Simulation summary

At the r²SCAN on r²SCAN+rVV10 geometries level, an O atom (in BClHO; bonded to H and B; accepting an H bond from O, donating an H bond to O) of the adsorbed product of the step O-BCl2* + H2O → O-BCl(OH)* + HCl (earlier: BCl3 binds at O-H and loses Cl as HCl) on α-cristobalite SiO₂(101) slab with single (Q3) silanols at a coverage of 4.9 nm⁻² (θ = 0.61 nm⁻²) (remark: the product may have lower forms) shows an initial-state Bader charge of O (no core hole) of -1.44 e, a Bader charge of O with the core hole (hole charge included) of -0.89 e and a Bader electrons gained by the adsorbate upon core-hole creation (overestimates the charge transfer) of 0.16.